With r²SCAN, we obtain for a Zn atom (bonded to 4 O; 3.49 Å from the defect) at an O vacancy holding two H (charge 0; as two H on metals; the missing O was bonded to 3 In and 1 Zn; nearest metals In at 1.7 Å, Zn at 2.3 Å, In at 2.4 Å, In at 2.7 Å and In at 3.6 Å) in non-crystalline In-Zn oxide of metal composition In:Zn = 1:3 (remark: such values missed their lab check; a learned potential made the glass) a ⁶⁷Zn quadrupolar coupling constant C_Q of 25.6 MHz and a quadrupolar asymmetry parameter ηQ of 0.29.
With r²SCAN, we obtain for a Zn atom (bonded to 4 O at 1.89 to 2.05 Å) in amorphous In-Ga-Zn-O (In:Ga:Zn = 3:2:1) (defect-free, quenched sample 8) (remark: such values missed their lab check; a learned potential made the glass) a ⁶⁷Zn quadrupolar coupling constant C_Q of -23.0 MHz and a quadrupolar asymmetry parameter ηQ of 0.42.
Calculations on a Zn atom (bonded to 4 O at 1.92 to 2.17 Å) in amorphous In-Ga-Zn-O (In:Ga:Zn = 1:1:4) (defect-free, quenched sample 5) with r²SCAN (remark: such values missed their lab check; a learned potential made the glass) yield a ⁶⁷Zn quadrupolar coupling constant C_Q of 32.1 MHz and a quadrupolar asymmetry parameter ηQ of 0.72.
Calculations on a Zn atom (bonded to 4 O at 1.90 to 2.01 Å) in amorphous In-Ga-Zn oxide (In:Ga:Zn = 10:1:1) (defect-free, quenched sample 6) with HSE06 on r²SCAN geometries (remark: such values missed their lab check; a learned potential made the glass) yield a ⁶⁷Zn quadrupolar coupling constant C_Q of -17.3 MHz.
Calculations on a Zn atom (bonded to 4 O; 2.64 Å from the defect) at an O vacancy holding two H (charge +2; as one H on metal and a hydroxyl; the missing O was bonded to 2 In and 1 Zn; nearest metals In at 1.8 Å, Zn at 2.5 Å, Zn at 2.7 Å, In at 2.8 Å and Zn at 3.2 Å) in amorphous In-Ga-Zn-O (In:Ga:Zn = 2:1:2) with r²SCAN (remark: such values missed their lab check; a learned potential made the glass; the structure isn't a minimum in HSE06; includes a lasting rearrangement of the glass) yield a ⁶⁷Zn quadrupolar coupling constant C_Q of -25.0 MHz and a quadrupolar asymmetry parameter ηQ of 0.18.
Calculations on a Zn atom (bonded to 4 O; 3.76 Å from the defect) at interstitial H (charge -1; as H on metal; nearest metals Zn at 1.7 Å, In at 1.9 Å, Zn at 2.2 Å, Zn at 3.3 Å and Zn at 3.3 Å) in amorphous In-Ga-Zn-O (In:Ga:Zn = 5:1:6) with HSE06 on r²SCAN geometries (remark: such values missed their lab check; a learned potential made the glass; usually not the lowest form at this charge) yield a ⁶⁷Zn quadrupolar coupling constant C_Q of 14.8 MHz.
With r²SCAN, we obtain for a Zn atom (with a share of the trapped electrons; neighbours O at 1.91, 1.96 and 2.37 Å; nearest metal Zn at 2.43 Å; 1.7 Å from the defect) at an O vacancy (charge 0; the missing O was bonded to 4 Zn; nearest metals Zn at 1.6 Å, Zn at 1.7 Å, Zn at 1.8 Å, Zn at 2.5 Å and In at 3.0 Å) in non-crystalline In-Zn oxide of metal composition In:Zn = 1:5 (remark: such values missed their lab check; a learned potential made the glass; it may ionize in a larger cell) a ⁶⁷Zn quadrupolar coupling constant C_Q of 32.6 MHz and a quadrupolar asymmetry parameter ηQ of 0.40.
Calculations on a Zn atom (neighbours O at 1.90, 1.96 and 2.05 Å; H at 1.68 Å; nearest metal Zn at 2.79 Å; 1.68 Å from the defect) at an O vacancy holding two H (charge +2; as one H on metal and a hydroxyl; the missing O was bonded to 4 Zn; nearest metals Zn at 1.8 Å, Zn at 1.9 Å, Zn at 2.1 Å, Zn at 2.4 Å and Zn at 3.4 Å) in non-crystalline Ga-Zn oxide of metal composition Ga:Zn = 1:2 with HSE06 on r²SCAN geometries (remark: such values missed their lab check; a learned potential made the glass; the sign means little, as η is near 1) yield a ⁶⁷Zn quadrupolar coupling constant C_Q of -17.3 MHz and a quadrupolar asymmetry parameter ηQ of 0.96.
With LAK on r²SCAN geometries, we obtain for a Zn atom (bonded to 4 O; 3.82 Å from the defect) at an O vacancy holding one H (charge +1; as H on metal; the missing O was bonded to 1 In and 2 Zn; nearest metals Zn at 1.8 Å, Zn at 1.9 Å, In at 2.4 Å, In at 3.4 Å and Zn at 3.5 Å) in non-crystalline In-Zn oxide of metal composition In:Zn = 1:1 (remark: such values missed their lab check; a learned potential made the glass) a ⁶⁷Zn quadrupolar coupling constant C_Q of 17.7 MHz.
With LAK on r²SCAN geometries, we obtain for a Zn atom (bonded to 4 O and 1 H; to 4 O without the defect; 1.97 Å from the defect) at an O vacancy with one H 2.2 Å away (charge -1; as H on metal; the missing O was bonded to 1 Ga and 2 Zn; the metals nearest to the vacant site are In at 1.6 Å, In at 1.8 Å, Ga at 2.5 Å, Zn at 2.6 Å and Zn at 3.2 Å) in amorphous In-Ga-Zn-O (In:Ga:Zn = 2:1:3) (remark: such values missed their lab check; a learned potential made the glass; the structure isn't a minimum in HSE06; metals trap two of the electrons, and in HSE06 such forms are almost never as stable as charge +1; includes a lasting rearrangement of the glass) a ⁶⁷Zn quadrupolar coupling constant C_Q of 14.4 MHz.
Calculations on a Zn atom (bonded to 4 O at 1.92 to 2.01 Å) in amorphous In-Ga-Zn-O (In:Ga:Zn = 2:3:1) (defect-free, quenched sample 6) with r²SCAN (remark: such values missed their lab check; a learned potential made the glass) yield a ⁶⁷Zn quadrupolar coupling constant C_Q of -17.9 MHz and a quadrupolar asymmetry parameter ηQ of 0.75.
With r²SCAN, we obtain for a Zn atom (bonded to 4 O; 1.82 Å from the defect) at an O vacancy (charge +2; the missing O was bonded to 1 Ga and 2 Zn; nearest metals Zn at 1.8 Å, Ga at 2.4 Å, Zn at 2.5 Å, Zn at 2.7 Å and Ga at 2.8 Å) in amorphous In-Ga-Zn-O (In:Ga:Zn = 1:3:6) (remark: such values missed their lab check; a learned potential made the glass; includes a lasting rearrangement of the glass) a ⁶⁷Zn quadrupolar coupling constant C_Q of -8.8 MHz and a quadrupolar asymmetry parameter ηQ of 0.86.
With r²SCAN, we obtain for a Zn atom (bonded to 4 O at 1.96 to 2.04 Å) in amorphous Ga-Zn oxide (Ga:Zn = 1:5) (defect-free, quenched sample 7) (remark: such values missed their lab check; a learned potential made the glass) a ⁶⁷Zn quadrupolar coupling constant C_Q of 16.4 MHz and a quadrupolar asymmetry parameter ηQ of 0.70.
With HSE06 on r²SCAN geometries, we obtain for a Zn atom (bonded to 5 O at 1.91 to 2.28 Å) in non-crystalline Ga-Zn oxide of metal composition Ga:Zn = 1:1 (defect-free, quenched sample 4) (remark: such values missed their lab check; a learned potential made the glass) a ⁶⁷Zn quadrupolar coupling constant C_Q of 34.9 MHz.
With HSE06 on r²SCAN geometries, we obtain for a Zn atom (bonded to 4 O; 3.21 Å from the defect) at interstitial H (charge -1; as a hydroxyl; nearest metals Ga at 2.4 Å, Zn at 2.5 Å, Zn at 3.1 Å, Ga at 3.1 Å and Zn at 3.2 Å) in amorphous Ga-Zn oxide (Ga:Zn = 2:1) (remark: such values missed their lab check; a learned potential made the glass; it may ionize in a larger cell; metals trap two of the electrons) a ⁶⁷Zn quadrupolar coupling constant C_Q of 21.2 MHz.
Calculations on a Zn atom (bonded to 4 O at 1.88 to 1.96 Å) in amorphous In-Zn oxide (In:Zn = 1:2) (defect-free, quenched sample 4) with HSE06 on r²SCAN geometries (remark: such values missed their lab check; a learned potential made the glass) yield a ⁶⁷Zn quadrupolar coupling constant C_Q of 19.1 MHz.
Calculations on a Zn atom (bonded to 4 O; 2.94 Å from the defect) at an O vacancy holding two H (charge 0; as two H on metals; the missing O was bonded to 3 Ga; nearest metals Ga at 1.7 Å, Ga at 1.9 Å, Ga at 2.0 Å, Ga at 3.2 Å and Zn at 3.2 Å) in non-crystalline Ga-Zn oxide of metal composition Ga:Zn = 5:1 with HSE06 on r²SCAN geometries (remark: such values missed their lab check; a learned potential made the glass; includes a lasting rearrangement of the glass) yield a ⁶⁷Zn quadrupolar coupling constant C_Q of -13.6 MHz.
Calculations on a Zn atom (bonded to 4 O; 2.82 Å from the defect) at interstitial H (charge -1; as H on metal; nearest metals Ga at 1.7 Å, In at 1.9 Å, Zn at 2.8 Å, Zn at 2.9 Å and Zn at 3.2 Å) in amorphous In-Ga-Zn-O (In:Ga:Zn = 1:1:2) with r²SCAN (remark: such values missed their lab check; a learned potential made the glass; usually not the lowest form at this charge) yield a ⁶⁷Zn quadrupolar coupling constant C_Q of -18.3 MHz and a quadrupolar asymmetry parameter ηQ of 0.81.
Calculations on a Zn atom (bonded to 3 O; 3.97 Å from the defect) at interstitial H (charge -1; as a hydroxyl; nearest metals Ga at 2.4 Å, Ga at 2.4 Å, Zn at 2.6 Å, Ga at 3.2 Å and Ga at 3.3 Å) in a-InGaZnO₄ model prepared by cooling at 3 K/ps with r²SCAN (remark: such values missed their lab check; a learned potential made the glass; it may ionize in a larger cell; metals trap two of the electrons, and in HSE06 such forms are almost never as stable as charge +1) yield a ⁶⁷Zn quadrupolar coupling constant C_Q of 52.0 MHz and a quadrupolar asymmetry parameter ηQ of 0.32.
With HSE06 on r²SCAN geometries, we obtain for a Zn atom (bonded to 4 O; 3.26 Å from the defect) at interstitial H (charge -1; as a hydroxyl; nearest metals Ga at 2.5 Å, In at 2.6 Å, In at 2.7 Å, Zn at 2.8 Å and In at 2.8 Å) in amorphous In-Ga-Zn-O (In:Ga:Zn = 3:1:1) (remark: such values missed their lab check; a learned potential made the glass; it may ionize in a larger cell; metals trap two of the electrons, and in HSE06 such forms are almost never as stable as charge +1) a ⁶⁷Zn quadrupolar coupling constant C_Q of -27.8 MHz.
Calculations on a Zn atom (bonded to 4 O; 2.97 Å from the defect) at an O vacancy holding two H (charge 0; as two H on metals; the missing O was bonded to 1 In and 2 Zn; nearest metals Zn at 2.0 Å, In at 2.1 Å, Zn at 2.3 Å, In at 3.4 Å and In at 3.4 Å) in non-crystalline In-Zn oxide of metal composition In:Zn = 2:1 with r²SCAN (remark: such values missed their lab check; a learned potential made the glass) yield a ⁶⁷Zn quadrupolar coupling constant C_Q of 21.8 MHz and a quadrupolar asymmetry parameter ηQ of 0.81.
With HSE06 on r²SCAN geometries, we obtain for a Zn atom (bonded to 4 O; 2.87 Å from the defect) at interstitial H (charge +1; as a hydroxyl; nearest metals Ga at 2.4 Å, In at 2.6 Å, Ga at 2.7 Å, Zn at 2.9 Å and Ga at 3.2 Å) in amorphous In-Ga-Zn-O (In:Ga:Zn = 1:3:2) (remark: such values missed their lab check; a learned potential made the glass) a ⁶⁷Zn quadrupolar coupling constant C_Q of 14.1 MHz.
Calculations on a Zn atom (bonded to 4 O; 2.66 Å from the defect) at interstitial H (charge -1; as H on metal; nearest metals Ga at 1.6 Å, Zn at 1.8 Å, In at 2.5 Å, Zn at 2.7 Å and Ga at 3.1 Å) in amorphous In-Ga-Zn-O (In:Ga:Zn = 4:1:1) with HSE06 on r²SCAN geometries (remark: such values missed their lab check; a learned potential made the glass; usually not the lowest form at this charge; includes a lasting rearrangement of the glass) yield a ⁶⁷Zn quadrupolar coupling constant C_Q of -21.1 MHz.
With HSE06 on r²SCAN geometries, we obtain for a Zn atom (bonded to 4 O; 2.40 Å from the defect) at interstitial H (charge +1; as a hydroxyl; nearest metals Ga at 2.3 Å, Zn at 2.4 Å, Zn at 2.4 Å, Ga at 2.7 Å and Ga at 3.0 Å) in amorphous In-Ga-Zn-O (In:Ga:Zn = 1:4:1) (remark: such values missed their lab check; a learned potential made the glass; the sign means little, as η is near 1) a ⁶⁷Zn quadrupolar coupling constant C_Q of -29.5 MHz.
With r²SCAN, we obtain for a Zn atom (bonded to 4 O; 3.44 Å from the defect) (the higher in coupling of 2 such) at interstitial H (charge -1; as H on metal; nearest metals Ga at 1.6 Å, In at 2.1 Å, Zn at 2.9 Å, Zn at 3.4 Å and Zn at 3.4 Å) in amorphous In-Ga-Zn-O (In:Ga:Zn = 1:2:1) (remark: such values missed their lab check; a learned potential made the glass; usually not the lowest form at this charge; includes a lasting rearrangement of the glass) a ⁶⁷Zn quadrupolar coupling constant C_Q of 20.9 MHz and a quadrupolar asymmetry parameter ηQ of 0.58.
With r²SCAN, we obtain for a Zn atom (bonded to 4 O at 1.92 to 2.19 Å) in non-crystalline In-Zn oxide of metal composition In:Zn = 5:1 (defect-free, quenched sample 4) (remark: such values missed their lab check; a learned potential made the glass) a ⁶⁷Zn quadrupolar coupling constant C_Q of 40.0 MHz and a quadrupolar asymmetry parameter ηQ of 0.58.
Calculations on a Zn atom (bonded to 4 O; 3.24 Å from the defect) at interstitial H (charge +1; as a hydroxyl; nearest metals Zn at 2.4 Å, In at 2.5 Å, Zn at 2.7 Å, In at 2.8 Å and Ga at 2.8 Å) in amorphous In-Ga-Zn-O (In:Ga:Zn = 3:1:2) with HSE06 on r²SCAN geometries (remark: such values missed their lab check; a learned potential made the glass) yield a ⁶⁷Zn quadrupolar coupling constant C_Q of -26.0 MHz.